With PBEsol, we obtain for Ti2Ag3AuGa2 (P4mm) a magnetic moment per atom of 0.21 μB per atom.
Calculations on Cr3W3Pt2 (R32) with r2SCAN yield a DOS within ~0.4 eV of EF of 0.785 states/eV per atom, a spin polarisation of the electronic states near the Fermi level of 6.98 % and a maximum site-projected spin moment of 1.790 Bohr magnetons.